Simulation summary

Ru7Co (Fm-3m), -1.6% biaxial strain in the (001) plane / HSE06 / DOS near E_F (about ±0.2 eV) 0.773 states/eV per atom / energy difference ΔE with respect to the unstrained lattice 13.22 meV per atom / ⟨σ_∥⟩ (tension positive) -10.51 GPa
B1 C3 Hf4 (Pm-3m) / revTPSS / DOS near E_F (about ±0.2 eV) 0.255 states/eV per atom
FeCo2Sn (P4/mmm), +1.6% biaxial strain in the (001) plane / PBEsol+SOC / DOS near E_F (about ±0.2 eV) 0.825 states/eV per atom / maximum atom-resolved spin moment 2.832 Bohr magnetons / largest orbital moment magnitude on any atom 0.078 Bohr magnetons
Ni5 Ti1 (C2/m) / GAM / DOS near E_F (about ±0.2 eV) 1.055 states/eV per atom
Er1 Pt4 Si3 Sr2 (P-4m2), using the Sr2ErPt4Ga3 cell parameters / MS1 / DOS near E_F (about ±0.2 eV) 0.672 states/eV per atom / spin polarization near E_F -31.67 % / maximum atom-resolved spin moment 2.836 Bohr magnetons
Co1 Fe4 Ni2 (Fmm2), +3% isotropic strain within the (001) plane / PBEsol / DOS near E_F (about ±0.2 eV) 0.918 states/eV per atom / spin polarization near E_F -35.84 % / maximum atom-resolved spin moment 2.679 Bohr magnetons / energy difference ΔE with respect to the unstrained lattice 19.47 meV per atom / ⟨σ_∥⟩ (tension positive) 9.185 GPa
P1 Sb1 Sc2 Ti2 (I4mm) / HSE06 / DOS near E_F (about ±0.2 eV) 0.636 states/eV per atom
Ni3 Sb1 (P63/mmc), pressure: 5 GPa / PBEsol / DOS near E_F (about ±0.2 eV) 0.746 states/eV per atom